CGe [P-6m2], -3% biaxial strain parallel to (0001) by LDA -> elastic strain energy 38.25 meV/atom, average of the two in-plane principal stresses (tension taken as positive) -17.45 GPa
strontium gallium phosphide SrGa2P2 [R-3m] by GGA-PBEsol -> Hill-averaged shear modulus G_H 45.85 GPa, polycrystalline Young's modulus (Hill) 111.5 GPa, single-crystal elastic constant C11 135.4 GPa, single-crystal elastic constant C12 29.72 GPa, single-crystal elastic constant C13 35.05 GPa, single-crystal elastic constant C33 118.6 GPa
S2Se2WZr [P3m1] by HSE12s -> density of states within about 0.2 eV of the Fermi energy 0.203 states/eV per atom
HgGeSe [Pmn21] by r²SCAN (remark: doubtful: it relaxed to a cell whose proportions differ from the given one's by over 8%) -> V/N 27.7 Å³ per atom
Al3InP3As [Pmm2] by r2SCAN+D3(BJ)-ATM (remark: without LO-TO splitting) -> maximum zone-center phonon frequency (no LO-TO splitting) 444 cm^-1
In2GaAlN4 [P-42m], -2% biaxial strain in the (001) plane by PBEsol on HSE06 bands + SOC -> orientation-averaged electron mobility at 300 K 1342 cm²/(V s), mean mobility of electrons parallel to the strained plane at T = 300 K 1359 cm²/(V s), out-of-plane component of the electron mobility μ_n under in-plane strain (300 K) 1309 cm²/(V s), isotropically averaged hole mobility (T = 300 K) 61.05 cm²/(V s), mean μ_p within the strained plane at T = 300 K 63.87 cm²/(V s), hole mobility perpendicular to the strained plane at 300 K 55.40 cm²/(V s)
tantalum titanium carbide Ta2Ti4C3 [P3m1] by r2SCAN-L -> density of states within about 0.2 eV of the Fermi energy 0.938 states/eV per atom
FIO2 [Cc] by r2SCAN+D3(BJ) (remark: doubtful: it relaxed to a cell whose proportions differ from the given one's by over 8%) -> V/N 15.6 Å³ per atom
barium silver silicide BaAg2Si2 [I4/mmm], -2% biaxial strain parallel to (110) by PET-OMat-S (machine-learned potential) -> elastic strain energy 6.026 meV/atom, average of the two in-plane principal stresses (tension taken as positive) -2.244 GPa
CaGa2S3Se [P1] by r²SCAN -> lowest zone-centre optic mode frequency (negative when imaginary) 86.12 cm^-1, ε_∞ (isotropic average) 5.074, directionally averaged long-wavelength refractive index 2.253
In4Se3S [R3m], at 1 GPa by rVV10 -> lowest zone-centre optic mode frequency (negative when imaginary) 23.55 cm^-1
Cu2HgSe4Si [I-42m] by LDA -> E_form -0.27 eV atom⁻¹
yttrium scandium aluminum nitride Y2Sc2AlN5 [R3m], +2% uniaxial deformation along [1-100], cell otherwise fixed by HSE06 -> calculated band gap 1.11 eV
Ag2ZnSnTe4 [I-42m] by r2SCAN+D3(BJ)-ATM -> E_form -0.23 eV atom⁻¹
NbRhPb [F-43m] by GGA-PBEsol -> conduction-band effective mass 0.21 m_0
cadmium titanium carbide CdTi2C [R3m] by r²SCAN -> V/N 15.0 Å³ per atom